Computed values

When KSbS₂ (space group No. 15) (temperature: 600, bands: hse06, doping: 21) is calculated with Boltzmann transport with scattering in proportion to the density of states (r2SCAN's bands fitted to HSE06's, with spin-orbit coupling), the Seebeck coefficient with 10²¹ electrons per cm³ at 600 K, with scattering in proportion to the density of states is -83 μV/K and the Seebeck coefficient with 10²¹ holes per cm³ at 600 K, with scattering in proportion to the density of states is 0.0 μV/K.

When CaGeO3 perovskite (space group Pnma) is calculated with HSE06, the net moment is 0.00 μB per atom.

We ran r2SCAN+U on TiTaVO6 (space group P42nm) and found that its shear modulus is 93 GPa and its Young's modulus is 247 GPa.

We ran r2SCAN+rVV10 on copper molybdenum oxide (Cu₄MoO₅) (space group No. 82) and found that its bulk modulus is 41 GPa.

We ran r2SCAN on manganese scandium gallium sulfide (MnScGaS₄) (space group No. 62) and found that its net moment is 0.00 μB per atom.

When FeRuP8 (space group C2) is calculated with r2SCAN, the bulk modulus is 150 GPa.

We ran r2SCAN on intermetallic Sr₇LaPt₂ (space group No. 65) and found that its bulk modulus is 18 GPa.

We ran G0W0 from r2SCAN on LiGaO₂ (lithium metagallate) (space group No. 122) and found that its electrons' onset of fast impact ionisation by G0W0 is 12.9 eV, its theoretical band gap by G0W0, as the ionisation rates use it is 6.15 eV and its lifetime of electrons 15 eV above the conduction bottom by G0W0 is 4.73 fs. Experiment gives LiGaO2 (orthorhombic, Pna21) a band gap of 5.6 eV.

We ran r2SCAN with the gap of HSE06, with independent particles on Ga13O6Se9 (space group C2) (gap: HSE06, wavelength: 236, period: 100, width: 30, height: 150) and found that its film's refractive index n at 236 nm is 3.15 and its film's extinction coefficient k at 236 nm is 1.68.

We ran r2SCAN on Ru2BeSi (space group Fm-3m) and found that its density is 8.63 g/cm³, its energy above competing phases is -17 meV/atom, its cohesive energy is 5.83 eV/atom and its states at Fermi level is 0.63 per eV per atom.

We ran AMSET without the carriers' screening of phonons (r2SCAN's bands fitted to HSE06's, with spin-orbit coupling) on Bi₂MgSrLi₅Sb (space group No. 160) and found that its mobility of electrons at 600 K by AMSET is 26 cm²/(V s), its peak power factor with electrons at 600 K by AMSET is 24.3 μW/(cm K²), its Seebeck coefficient with 10¹⁹ electrons per cm³ at 600 K by AMSET is -356 μV/K, its peak figure of merit with electrons at 600 K for an assumed lattice is 0.90, its mobility of electrons at 600 K by AMSET along the second-best axis is 37 cm²/(V s) and its rate at which polar phonons scatter electrons in the pure crystal at 600 K is 142.1 per ps.

When GaInTi₄ZrC₃ (space group No. 160) is calculated with r2SCAN, the volume is 14.2 Å³ per atom.